BuSH adsorbed on bare Mo(110), coverage 0.89 per nm², intact by r2SCAN+rVV10 (remark: at best metastable, as a reacted form is lower in r2SCAN+rVV10) → shortest S_ads–Mo_surf bond distance 2.42 Å, largest adsorption-induced change in S-C bond length 0.032 Å, largest adsorption-induced change in S-H bond length 0.018 Å, largest adsorption-induced change in C-H bond length 0.010 Å